DFT results

- tin(II) chloride fluoride (space group Pnma, no. 62): r2SCAN+rVV10 highest zone-centre vibrational wavenumber excluding the longitudinal-optical (LO) shift 359 cm^-1, dominant Raman peak position (120–400 cm⁻¹ window) 224 cm^-1, scattering efficiency S of the strongest band at Raman shifts from 120 to 400 cm⁻¹ 629.6 10⁻⁹ per cm and steradian, total Raman scattering efficiency in the 120–400 cm⁻¹ range (excluding LO modes) 1053.5 10⁻⁹ per cm and steradian, peak area of the strongest Raman mode in the 120–400 cm⁻¹ region normalized to the area of the entire spectrum 44 %
- BaAl2O4 (space group P6322): r2SCAN highest zone-centre vibrational wavenumber excluding the longitudinal-optical (LO) shift 970 cm^-1, wavenumber of the most intense infrared absorption band 842 cm^-1, IR intensity ratio I_max/ΣI 32 %, IIR of the most intense line 1364 km/mol per formula unit, total IR intensity per unit volume 40.59 km/mol per Å³
- Ti2B2N (space group P-6m2, no. 187): r2SCAN highest zone-centre vibrational wavenumber excluding the longitudinal-optical (LO) shift 950 cm^-1, min. optical phonon freq. 155 cm^-1, rms vibrational wavenumber 513 cm^-1
- BaAuPb3 (space group I4mm, no. 107): r2SCAN highest zone-centre vibrational wavenumber excluding the longitudinal-optical (LO) shift 120 cm^-1, min. optical phonon freq. 28 cm^-1, vibrational frequency of barium moving in phase with its own copies 53 cm^-1
- Ba3InS4Cl (space group I4/mcm, no. 140): r2SCAN+rVV10 highest zone-centre vibrational wavenumber excluding the longitudinal-optical (LO) shift 358 cm^-1, dominant Raman peak position (120–400 cm⁻¹ window) 358 cm^-1, scattering efficiency S of the strongest band at Raman shifts from 120 to 400 cm⁻¹ 300.5 10⁻⁹ per cm and steradian, total Raman scattering efficiency in the 120–400 cm⁻¹ range (excluding LO modes) 621.0 10⁻⁹ per cm and steradian, peak area of the strongest Raman mode in the 120–400 cm⁻¹ region normalized to the area of the entire spectrum 36 %
- sodium lanthanum oxide (space group R-3m, no. 166): r2SCAN highest zone-centre vibrational wavenumber excluding the longitudinal-optical (LO) shift 425 cm^-1, dominant Raman peak position (120–400 cm⁻¹ window) 288 cm^-1, scattering efficiency S of the strongest band at Raman shifts from 120 to 400 cm⁻¹ 300.5 10⁻⁹ per cm and steradian, total Raman scattering efficiency in the 120–400 cm⁻¹ range (excluding LO modes) 300.5 10⁻⁹ per cm and steradian, peak area of the strongest Raman mode in the 120–400 cm⁻¹ region normalized to the area of the entire spectrum 93 %
- BiAl2S4 (space group P4/nnc): r2SCAN+rVV10 highest zone-centre vibrational wavenumber excluding the longitudinal-optical (LO) shift 531 cm^-1, dominant Raman peak position (120–400 cm⁻¹ window) 208 cm^-1, scattering efficiency S of the strongest band at Raman shifts from 120 to 400 cm⁻¹ 1083.5 10⁻⁹ per cm and steradian, total Raman scattering efficiency in the 120–400 cm⁻¹ range (excluding LO modes) 1902.5 10⁻⁹ per cm and steradian, peak area of the strongest Raman mode in the 120–400 cm⁻¹ region normalized to the area of the entire spectrum 26 %
- Li6BaPd (space group Imm2, no. 44): r2SCAN highest zone-centre vibrational wavenumber excluding the longitudinal-optical (LO) shift 380 cm^-1, min. optical phonon freq. -57 cm^-1
- LiYW2O8 (space group I-4): r2SCAN highest zone-centre vibrational wavenumber excluding the longitudinal-optical (LO) shift 923 cm^-1
- YCuZn2O4 (space group P-3m1): r2SCAN highest zone-centre vibrational wavenumber excluding the longitudinal-optical (LO) shift 669 cm^-1, ν (strongest Raman line) 58 cm^-1, Raman scattering efficiency of the strongest peak above 50 cm⁻¹ 180.0 10⁻⁹ per cm and steradian, total Raman efficiency S_tot for shifts above 50 cm⁻¹ without LO lines 370.2 10⁻⁹ per cm and steradian, contribution of the strongest Raman mode to the total peak area above 50 cm⁻¹ (without longitudinal optical modes) 49 %
- NaRh2O4H (space group P-3m1, no. 164): r2SCAN highest zone-centre vibrational wavenumber excluding the longitudinal-optical (LO) shift 1374 cm^-1, wavenumber of the most intense infrared absorption band 1261 cm^-1, IR intensity ratio I_max/ΣI 66 %, IIR of the most intense line 7089 km/mol per formula unit, total IR intensity per unit volume 135.64 km/mol per Å³
- CaPtH6 (space group F-43m, no. 216): r2SCAN highest zone-centre vibrational wavenumber excluding the longitudinal-optical (LO) shift 2168 cm^-1, min. optical phonon freq. 166 cm^-1, vibrational frequency of hydrogen moving in phase with its own copies 1324 cm^-1